monoclinic Cs4Li3AgTi2Te8 [C2, No. 5]
functional: PET-MAD-S 1.6 (machine-learned potential)
isotropic shear modulus μ (Hill approximation): 7.49 GPa
Young's modulus (Voigt–Reuss–Hill average): 19.27 GPa
maximum zone-centre vibrational frequency of the computational cell: 347.4 cm⁻¹
enthalpy of mixing ΔH_mix from the C222 end members Cs2Li2TiTe4 and Cs2Ag2TiTe4: -2.797 meV atom⁻¹
Poisson's ratio (Voigt–Reuss–Hill average): 0.287
longitudinal sound speed in the polycrystalline material: 2.362 km s⁻¹

triclinic RbSbS2 [P-1, No. 2]
functional: PET-OMat-S (machine-learned potential)
isotropic shear modulus μ (Hill approximation): 6.68 GPa
Young's modulus (Voigt–Reuss–Hill average): 17.22 GPa
Poisson's ratio (Voigt–Reuss–Hill average): 0.289

NaCuZnSnS4 [I-4]
functional: PET-MAD-S 1.6 (machine-learned potential)
isotropic shear modulus μ (Hill approximation): 18.07 GPa
Young's modulus (Voigt–Reuss–Hill average): 48.96 GPa
enthalpy of mixing ΔH_mix from the I-42m end members Na2ZnSnS4 and Cu2ZnSnS4: 26.18 meV atom⁻¹
Poisson's ratio (Voigt–Reuss–Hill average): 0.354
longitudinal sound speed in the polycrystalline material: 4.626 km s⁻¹
speed of sound (shear waves, polycrystal): 2.196 km s⁻¹

rhombohedral RbScPo2 [R-3m, No. 166]
functional: r²SCAN
isotropic shear modulus μ (Hill approximation): 17.10 GPa
Young's modulus (Voigt–Reuss–Hill average): 42.73 GPa
elastic constant C11: 52.81 GPa
elastic constant C12: 15.54 GPa
elastic constant C13: 17.25 GPa
elastic constant C33: 50.30 GPa

Pd3AuCu [C2/c]
functional: SevenNet-0 (machine-learned potential)
isotropic shear modulus μ (Hill approximation): 31.85 GPa
Young's modulus (Voigt–Reuss–Hill average): 89.74 GPa
Poisson's ratio (Voigt–Reuss–Hill average): 0.409
longitudinal sound speed in the polycrystalline material: 4.055 km s⁻¹
speed of sound (shear waves, polycrystal): 1.592 km s⁻¹
θD from elastic constants: 216.3 K

monoclinic K4LiCuAsSb [Cm, No. 8]
functional: GGA-PBEsol
isotropic shear modulus μ (Hill approximation): 9.26 GPa
Young's modulus (Voigt–Reuss–Hill average): 23.90 GPa
maximum zone-centre vibrational frequency of the computational cell: 456.4 cm⁻¹
enthalpy of mixing ΔH_mix from the Amm2 end members K4Cu2AsSb and K4Li2AsSb: -6.306 meV atom⁻¹
Poisson's ratio (Voigt–Reuss–Hill average): 0.291
longitudinal sound speed in the polycrystalline material: 3.307 km s⁻¹

Zr12Ir2TeSe3 [P-6]
functional: PET-OMat-S (machine-learned potential)
isotropic shear modulus μ (Hill approximation): 45.19 GPa
Young's modulus (Voigt–Reuss–Hill average): 119.7 GPa
maximum zone-centre vibrational frequency of the computational cell: 233.8 cm⁻¹
enthalpy of mixing ΔH_mix from the P-62m end members Zr6IrTe2 and Zr6IrSe2: 3.591 meV atom⁻¹
Poisson's ratio (Voigt–Reuss–Hill average): 0.324
longitudinal sound speed in the polycrystalline material: 4.590 km s⁻¹

PtAg2Hg2Cu3 [Pmmm]
functional: SevenNet-0 (machine-learned potential)
isotropic shear modulus μ (Hill approximation): 23.58 GPa
Young's modulus (Voigt–Reuss–Hill average): 66.43 GPa
maximum zone-centre vibrational frequency of the computational cell: 163.1 cm⁻¹
Poisson's ratio (Voigt–Reuss–Hill average): 0.408
longitudinal sound speed in the polycrystalline material: 3.473 km s⁻¹
speed of sound (shear waves, polycrystal): 1.366 km s⁻¹